compound  symmetry  functional  computed band gap [eV]
ScMo<sub>2</sub>B<sub>6</sub>  P6/mmm, hexagonal  HSE12  0.00